## InPdRhBa$_6$ [P312]
r²SCAN results
absorption of a small sphere in water (400 to 700 nm): 32 μm²/μm³
absorption of a small sphere in water (700 to 1350 nm): 9.6 μm²/μm³

## Rh10As4P [R-3m]
r²SCAN results
absorption of a small sphere in water (400 to 700 nm): 18 μm²/μm³
absorption of a small sphere in water (700 to 1350 nm): 7.8 μm²/μm³

## Hf$_6$GeSb$_2$ [P$\bar{6}$2m]
r²SCAN results
absorption of a small sphere in water (400 to 700 nm): 17 μm²/μm³
absorption of a small sphere in water (700 to 1350 nm): 3.4 μm²/μm³

## Al$_4$Zn [I4/m]
r²SCAN results
absorption of a small sphere in water (400 to 700 nm): 3.3 μm²/μm³
absorption of a small sphere in water (700 to 1350 nm): 1.1 μm²/μm³

## AlCr2S4 [Fd-3m]
r²SCAN results
absorption of a small sphere in water (400 to 700 nm): 7.6 μm²/μm³
absorption of a small sphere in water (700 to 1350 nm): 15 μm²/μm³

## Pd$_3$HfSc$_2$Ge$_3$ [Amm2]
r²SCAN results
absorption of a small sphere in water (400 to 700 nm): 14 μm²/μm³
absorption of a small sphere in water (700 to 1350 nm): 6.2 μm²/μm³

## Ga$_2$Au$_4$Ca [I4/mmm]
r²SCAN results
absorption of a small sphere in water (400 to 700 nm): 18 μm²/μm³
absorption of a small sphere in water (700 to 1350 nm): 2.7 μm²/μm³

## LaIr2Al3 [C2/m]
r²SCAN results
absorption of a small sphere in water (400 to 700 nm): 20 μm²/μm³
absorption of a small sphere in water (700 to 1350 nm): 4.6 μm²/μm³

## Mg8InGa2 [C2/m]
r²SCAN results
absorption of a small sphere in water (400 to 700 nm): 7.0 μm²/μm³
absorption of a small sphere in water (700 to 1350 nm): 2.5 μm²/μm³

## BaZnSb2 [I4/mmm]
r²SCAN+rVV10 results
absorption of a small sphere in water (400 to 700 nm): 8.5 μm²/μm³
absorption of a small sphere in water (700 to 1350 nm): 11 μm²/μm³

## Pd$_3$Ca$_2$Sb$_2$ [C2/m]
r²SCAN results
absorption of a small sphere in water (400 to 700 nm): 21 μm²/μm³
absorption of a small sphere in water (700 to 1350 nm): 7.4 μm²/μm³

## Cu$_8$Ge$_3$ [C2/m]
r²SCAN results
absorption of a small sphere in water (400 to 700 nm): 20 μm²/μm³
absorption of a small sphere in water (700 to 1350 nm): 2.5 μm²/μm³

## Pt$_6$PdMo [P4/mmm]
r²SCAN results
absorption of a small sphere in water (400 to 700 nm): 8.6 μm²/μm³
absorption of a small sphere in water (700 to 1350 nm): 1.8 μm²/μm³

## Zn$_2$AuMg$_6$ [P$\bar{3}$m1]
r²SCAN results
absorption of a small sphere in water (400 to 700 nm): 7.4 μm²/μm³
absorption of a small sphere in water (700 to 1350 nm): 1.5 μm²/μm³

## Pd$_3$Se [Immm]
r²SCAN results
absorption of a small sphere in water (400 to 700 nm): 15 μm²/μm³
absorption of a small sphere in water (700 to 1350 nm): 5.8 μm²/μm³

## Sn$_3$In [P2$_1$/m]
r²SCAN results
absorption of a small sphere in water (400 to 700 nm): 6.1 μm²/μm³
absorption of a small sphere in water (700 to 1350 nm): 1.8 μm²/μm³

## V$_3$Ta$_2$Si [P6$_3$/mmc]
r²SCAN results
absorption of a small sphere in water (400 to 700 nm): 12 μm²/μm³
absorption of a small sphere in water (700 to 1350 nm): 3.8 μm²/μm³

## Mg$_{12}$ScY$_3$ [P4/mmm]
r²SCAN results
absorption of a small sphere in water (400 to 700 nm): 24 μm²/μm³
absorption of a small sphere in water (700 to 1350 nm): 6.1 μm²/μm³

## Ca2Pd3GaAl4 [P-4m2]
r²SCAN results
absorption of a small sphere in water (400 to 700 nm): 29 μm²/μm³
absorption of a small sphere in water (700 to 1350 nm): 3.5 μm²/μm³

## ZnMg$_2$Ca$_8$ [C2/m]
r²SCAN results
absorption of a small sphere in water (400 to 700 nm): 57 μm²/μm³
absorption of a small sphere in water (700 to 1350 nm): 5.6 μm²/μm³

## Zn$_2$Pd$_2$Hf [C2/c]
r²SCAN results
absorption of a small sphere in water (400 to 700 nm): 15 μm²/μm³
absorption of a small sphere in water (700 to 1350 nm): 4.7 μm²/μm³

## NiSiTe [Pca2$_1$]
r²SCAN results
absorption of a small sphere in water (400 to 700 nm): 7.3 μm²/μm³
absorption of a small sphere in water (700 to 1350 nm): 1.9 μm²/μm³

## Y3Ni2Al6 [Im-3m]
r²SCAN results
absorption of a small sphere in water (400 to 700 nm): 13 μm²/μm³
absorption of a small sphere in water (700 to 1350 nm): 3.9 μm²/μm³

## Al$_3$IrRh$_2$ [P4/mmm]
r²SCAN results
absorption of a small sphere in water (400 to 700 nm): 17 μm²/μm³
absorption of a small sphere in water (700 to 1350 nm): 7.1 μm²/μm³

## CaLaAg2 [Fm-3m]
r²SCAN results
absorption of a small sphere in water (400 to 700 nm): 31 μm²/μm³
absorption of a small sphere in water (700 to 1350 nm): 10 μm²/μm³

## SnMgY$_2$ [P4/mmm]
r²SCAN results
absorption of a small sphere in water (400 to 700 nm): 16 μm²/μm³
absorption of a small sphere in water (700 to 1350 nm): 6.9 μm²/μm³

## Zn$_2$Ir$_3$Si [Cmmm]
r²SCAN results
absorption of a small sphere in water (400 to 700 nm): 15 μm²/μm³
absorption of a small sphere in water (700 to 1350 nm): 8.1 μm²/μm³

## La4GeS3 [R-3m]
r²SCAN+rVV10 results
absorption of a small sphere in water (400 to 700 nm): 20 μm²/μm³
absorption of a small sphere in water (700 to 1350 nm): 17 μm²/μm³

## AgCu$_2$La$_3$ [P4/mmm]
r²SCAN results
absorption of a small sphere in water (400 to 700 nm): 24 μm²/μm³
absorption of a small sphere in water (700 to 1350 nm): 7.5 μm²/μm³

## GaZn$_3$Sr$_2$ [Cm]
r²SCAN results
absorption of a small sphere in water (400 to 700 nm): 21 μm²/μm³
absorption of a small sphere in water (700 to 1350 nm): 5.2 μm²/μm³

## LaCu4AsP2 [P4/nmm]
r²SCAN results
absorption of a small sphere in water (400 to 700 nm): 10 μm²/μm³
absorption of a small sphere in water (700 to 1350 nm): 3.1 μm²/μm³

## Al$_6$Ga$_{12}$V [R$\bar{3}$]
r²SCAN results
absorption of a small sphere in water (400 to 700 nm): 7.0 μm²/μm³
absorption of a small sphere in water (700 to 1350 nm): 2.3 μm²/μm³